Simulation summary

[PBEsol] Cd₂Ag₃CuGe₂Te₈ [C2]: energy of mixing from Cu2CdGeTe4 and Ag2CdGeTe4 in the I-42m structure = 1.537 meV/atom
[PBEsol] CdAgCuGeTe₄ [C2]: energy of mixing from Cu2CdGeTe4 and Ag2CdGeTe4 in the I-42m structure = -1.396 meV/atom